Within r²SCAN+rVV10, a film of rhombohedral Ga<sub>2</sub>O<sub>3</sub>(0001) on cubic BN(111)B is found to have a work of separation of 2.84 J/m², a shortest distance across of 1.38 Å and an interface dipole of -2.69 eV.
Within r²SCAN+rVV10, a film of cubic AlAs(110) on tetragonal CuGaSe<sub>2</sub>(110) is found to have a work of separation of 1.52 J/m², a shortest distance across of 2.34 Å and an interface dipole of -0.05 eV.